According to r2SCAN, tetragonal B4NP2Sb (space group P-4m2) has a volume of 11.6 Å^3/atom.